DFT results

Calculations on cadmium silicon phosphide(11-20) surface [R3m] (d_slab = 5.9 Å) with SevenNet-0 (machine-learned potential) yield a specific surface energy of 0.2 J m⁻².

With rev-vdW-DF2, we obtain for TiCoSi(001) surface [Pnma] (d_slab = 3.4 Å) (remark: doubtful: it includes the strain energy of another functional's geometry) a specific surface energy of 2.7 J m⁻².